Formula & Space group & Functional & Result \\
\hline
Co$_{15}$Cu$_{2}$Y$_{2}$ & C2/m & DFT (r2SCAN) & largest atomic moment 1.94 μB; magnetisation 1.22 T; size of the spin polarisation at Fermi level 59 %; lead of parallel spins over the best other order 89 meV per magnetic atom \\
Cr$_{4}$InNaTe$_{8}$ & F$\bar{4}$3m & DFT (r2SCAN) & largest atomic moment 3.21 μB; magnetisation 0.34 T; lead of parallel spins over the best other order 7.8 meV per magnetic atom \\
GdSbSc & P4/nmm & r2SCAN+rVV10 & largest atomic moment 7.34 μB; magnetisation 0.07 T; size of the spin polarisation at Fermi level 42 %; lead of parallel spins over the best other order -38 meV per magnetic atom \\
Pt$_{3}$V$_{2}$ & I4/mmm & r2SCAN+D4 & largest atomic moment 0.98 μB; magnetisation 0.00 T; size of the spin polarisation at Fermi level 0.0 % \\